DFT results

| crystal | symmetry | functional | result |
|---|---|---|---|
| Ta3Nb4W4 | C2/m | DFT (r2SCAN) | Ta 5d electron count per atom (filled states) 4.0; occupied Ta 5d band center relative to the Fermi level -1.91 eV; Nb 4d electron count per atom (filled states) 4.3; occupied Nb 4d band center relative to the Fermi level -1.94 eV; W 5d electron count per atom (filled states) 4.9; occupied W 5d band center relative to the Fermi level -2.13 eV |
| Y-Ag-Bi compound Y₅Ag₂Bi | I4/mcm | DFT (r2SCAN) | Y 4d electron count per atom (filled states) 2.1; occupied Y 4d band center relative to the Fermi level -1.46 eV; Ag 4d electron count per atom (filled states) 9.7; occupied Ag 4d band center relative to the Fermi level -5.28 eV; Bi 6s electron count per atom (filled states) 1.6; occupied Bi 6s band center relative to the Fermi level -11.32 eV |
| C₁₂H₁₁N₃O₄ | P2₁ | r2SCAN+rVV10 | C 2p electron count per atom (filled states) 2.7; carbon 2p band centre (filled states only, valence band top at zero) -5.03 eV; H 1s electron count per atom (filled states) 0.6; hydrogen 1s band centre (filled states only, valence band top at zero) -6.40 eV; O 2p electron count per atom (filled states) 4.5; oxygen 2p band centre (filled states only, valence band top at zero) -3.29 eV |
| Cr-Co-Rh-Ga compound CrCoRh₄Ga₂ | P4/mmm | DFT (r2SCAN) | Ga 4s electron count per atom (filled states) 1.2; occupied Ga 4s band center relative to the Fermi level -7.32 eV; Ga 4p electron count per atom (filled states) 2.3; occupied Ga 4p band center relative to the Fermi level -4.02 eV |